r²SCAN run on Ag3V4S8 [Cm] finished: Bader partial charge averaged over Ag sites = 0.45 e, Bader partial charge averaged over V sites = 1.53 e, Bader partial charge averaged over S sites = -0.93 e
r²SCAN run on Mg5TiO4(BO3)2 [Pmc2_1] finished: Bader partial charge averaged over Mg sites = 1.75 e, Bader partial charge averaged over Ti sites = 2.35 e, Bader partial charge averaged over B sites = 2.41 e, Bader partial charge averaged over O sites = -1.59 e
r²SCAN run on NbRuIrPt [Pmmm] finished: Bader partial charge averaged over Nb sites = 1.59 e, Bader partial charge averaged over Ru sites = -0.13 e, Bader partial charge averaged over Ir sites = -0.66 e, Bader partial charge averaged over Pt sites = -0.80 e
r2SCAN+rVV10 run on antifluorite sodium telluride finished: Bader partial charge averaged over Na sites = 0.82 e, Bader partial charge averaged over Te sites = -1.65 e
r²SCAN run on Cu2AuGa [Pmmn] finished: Bader partial charge averaged over Cu sites = 0.12 e, Bader partial charge averaged over Au sites = -0.72 e, Bader partial charge averaged over Ga sites = 0.48 e
r2SCAN+rVV10 run on Ba7TeSe5 [Cmcm] finished: Bader partial charge averaged over Ba sites = 1.31 e, Bader partial charge averaged over Te sites = -1.50 e, Bader partial charge averaged over Se sites = -1.49 e
r²SCAN run on Ni14GeAs [P4/mmm] finished: Bader partial charge averaged over Ni sites = 0.00 e, Bader partial charge averaged over Ge sites = 0.16 e, Bader partial charge averaged over As sites = -0.18 e
r²SCAN run on Zr4FePt [I422] finished: Bader partial charge averaged over Zr sites = 0.86 e, Bader partial charge averaged over Fe sites = -1.07 e, Bader partial charge averaged over Pt sites = -2.36 e
r²SCAN run on ZrTi2In [P4/mmm] finished: Bader partial charge averaged over Zr sites = 0.53 e, Bader partial charge averaged over Ti sites = 0.53 e, Bader partial charge averaged over In sites = -1.59 e
r2SCAN+U run on La2NiAlO6 [C2/m] finished: Bader partial charge averaged over La sites = 2.16 e, Bader partial charge averaged over Ni sites = 1.47 e, Bader partial charge averaged over Al sites = 2.59 e, Bader partial charge averaged over O sites = -1.39 e
r²SCAN run on VWRu2 [P4/mmm] finished: Bader partial charge averaged over V sites = 1.15 e, Bader partial charge averaged over W sites = 0.59 e, Bader partial charge averaged over Ru sites = -0.87 e
r2SCAN+U run on Ca2V3O8 [C2/m] finished: Bader partial charge averaged over Ca sites = 1.63 e, Bader partial charge averaged over V sites = 2.19 e, Bader partial charge averaged over O sites = -1.23 e
r²SCAN run on La4Co2Ag [Cmcm] finished: Bader partial charge averaged over La sites = 0.96 e, Bader partial charge averaged over Co sites = -1.26 e, Bader partial charge averaged over Ag sites = -1.32 e
r²SCAN run on Ca2Ag5Al5 [Pmmm] finished: Bader partial charge averaged over Ca sites = 1.41 e, Bader partial charge averaged over Ag sites = -1.12 e, Bader partial charge averaged over Al sites = 0.55 e
r²SCAN run on Hf3Pt12Al [P4/mmm] finished: Bader partial charge averaged over Hf sites = 2.00 e, Bader partial charge averaged over Pt sites = -0.67 e, Bader partial charge averaged over Al sites = 2.08 e
r²SCAN run on Sr2Ag3Al4Sn [P-4m2] finished: Bader partial charge averaged over Sr sites = 1.37 e, Bader partial charge averaged over Ag sites = -1.59 e, Bader partial charge averaged over Al sites = 0.80 e, Bader partial charge averaged over Sn sites = -1.15 e
r²SCAN run on Ba2CdTeO6 [R-3] finished: Bader partial charge averaged over Ba sites = 1.61 e, Bader partial charge averaged over Cd sites = 1.40 e, Bader partial charge averaged over Te sites = 3.40 e, Bader partial charge averaged over O sites = -1.34 e
r2SCAN+rVV10 run on MnRhBi3 [Cmmm] finished: Bader partial charge averaged over Mn sites = 0.70 e, Bader partial charge averaged over Rh sites = -0.88 e, Bader partial charge averaged over Bi sites = 0.06 e
r²SCAN run on FrNbO3 [P-1] finished: Bader partial charge averaged over Fr sites = 0.90 e, Bader partial charge averaged over Nb sites = 2.79 e, Bader partial charge averaged over O sites = -1.23 e
r²SCAN run on Mg4Zn3 [I4/mmm] finished: Bader partial charge averaged over Mg sites = 0.98 e, Bader partial charge averaged over Zn sites = -1.30 e
r²SCAN run on Cu2AsO5 [Cmcm] finished: Bader partial charge averaged over Cu sites = 1.36 e, Bader partial charge averaged over As sites = 2.81 e, Bader partial charge averaged over O sites = -1.11 e
r²SCAN run on NbPd6Au5 [Cmmm] finished: Bader partial charge averaged over Nb sites = 1.62 e, Bader partial charge averaged over Pd sites = -0.09 e, Bader partial charge averaged over Au sites = -0.21 e
r²SCAN run on Ca2Ni5Cu5 [Pmmm] finished: Bader partial charge averaged over Ca sites = 1.38 e, Bader partial charge averaged over Ni sites = -0.32 e, Bader partial charge averaged over Cu sites = -0.23 e
r²SCAN run on CrCoIr6 [P4/mmm] finished: Bader partial charge averaged over Cr sites = 1.15 e, Bader partial charge averaged over Co sites = 0.62 e, Bader partial charge averaged over Ir sites = -0.30 e
r²SCAN run on Ta5Nb6W [Immm] finished: Bader partial charge averaged over Ta sites = -0.06 e, Bader partial charge averaged over Nb sites = 0.21 e, Bader partial charge averaged over W sites = -0.94 e
r2SCAN+rVV10 run on Ba2N2Te [C2/m] finished: Bader partial charge averaged over Ba sites = 1.39 e, Bader partial charge averaged over N sites = -0.70 e, Bader partial charge averaged over Te sites = -1.38 e
r²SCAN run on Ba8In2Ge [C2/m] finished: Bader partial charge averaged over Ba sites = 0.87 e, Bader partial charge averaged over In sites = -2.29 e, Bader partial charge averaged over Ge sites = -2.36 e
r²SCAN run on Ca3Ga3N5 [P-1] finished: Bader partial charge averaged over Ca sites = 1.49 e, Bader partial charge averaged over Ga sites = 1.51 e, Bader partial charge averaged over N sites = -1.80 e
r2SCAN+rVV10 run on Ba6SnN2 [C2/c] finished: Bader partial charge averaged over Ba sites = 0.96 e, Bader partial charge averaged over Sn sites = -2.17 e, Bader partial charge averaged over N sites = -1.79 e
r2SCAN+rVV10 run on Y6Rh2Te3S [C2/m] finished: Bader partial charge averaged over Y sites = 1.71 e, Bader partial charge averaged over Rh sites = -2.26 e, Bader partial charge averaged over Te sites = -1.39 e, Bader partial charge averaged over S sites = -1.56 e
r²SCAN run on LaAgAl6 [P4/mmm] finished: Bader partial charge averaged over La sites = 1.39 e, Bader partial charge averaged over Ag sites = -2.36 e
r²SCAN run on Nb4W2Ge3C3 [C2/c] finished: Bader partial charge averaged over Nb sites = 1.41 e, Bader partial charge averaged over W sites = 1.02 e, Bader partial charge averaged over Ge sites = -0.79 e, Bader partial charge averaged over C sites = -1.77 e